Computed values

According to revPBE+D3(BJ), B1 C7 Cs1 (space group Amm2) has a volume of 14.9 Å³ per atom.